First-principles data

When Fr3WH7 (Fmm2) is calculated with r2SCAN, the C44 is 8.3 GPa, the C55 is 8.5 GPa and the C66 is 9.2 GPa. When Co3 La8 Ru1 (Cm) is calculated with r2SCAN, the C11 is 47.3 GPa, the C12 is 21.5 GPa, the C13 is 20.0 GPa, the C22 is 52.5 GPa, the C23 is 19.1 GPa and the C33 is 53.4 GPa. We ran r²SCAN+U on Bi1 Fe1 O5 Zn1 (P2₁/c) and found that its C44 is 42.4 GPa, its C55 is 34.4 GPa, its C66 is 25.3 GPa, its C15 is 8.4 GPa, its C25 is -18.3 GPa and its C35 is -22.9 GPa. We ran r²SCAN+U on Ba1 Mn1 O6 W1 (P312) and found that its C11 is 217 GPa, its C12 is 100 GPa, its C13 is 58.1 GPa, its C33 is 118 GPa, its C44 is 34.9 GPa and its C15 is -18.0 GPa. When Ag2 P1 Se5 (P1) is calculated with r²SCAN+rVV10, the C44 is 13.6 GPa, the C55 is 8.2 GPa, the C66 is 15.4 GPa, the C14 is -1.6 GPa, the C15 is -1.8 GPa and the C16 is -6.2 GPa. We ran r²SCAN+U on Mn4 O8 Sn1 (C2/m) and found that its C11 is 159 GPa, its C12 is 53.5 GPa, its C13 is 17.3 GPa, its C22 is 315 GPa, its C23 is 54.8 GPa and its C33 is 121 GPa. We ran r2SCAN on Cr3 Cu2 S8 Ti1 (R3̄m) and found that its C11 is 157 GPa, its C12 is 74.2 GPa, its C13 is 66.2 GPa, its C33 is 141 GPa, its C44 is 37.2 GPa and its C14 is 2.7 GPa. When Ag4 Al2 Y1 (I4/mmm) is calculated with r2SCAN, the C11 is 154 GPa, the C12 is 96.0 GPa, the C13 is 54.3 GPa, the C33 is 202 GPa, the C44 is 31.3 GPa and the C66 is 30.3 GPa. When Fe1 O24 P6 V3 (R3) is calculated with r²SCAN+U, the C15 is 0.3 GPa. We ran r2SCAN on Ag1 Ca1 Cu1 Ge2 (I4̄m2) and found that its C11 is 134 GPa, its C12 is 31.5 GPa, its C13 is 63.5 GPa, its C33 is 143 GPa, its C44 is 38.4 GPa and its C66 is 26.2 GPa. When Ni6 Ta1 Zr1 (P6̄m2) is calculated with r2SCAN, the C11 is 360 GPa, the C12 is 149 GPa, the C13 is 138 GPa, the C33 is 382 GPa and the C44 is 66.8 GPa. We ran r2SCAN on SrAg11Zn (C2/m) and found that its C46 is 0.2 GPa.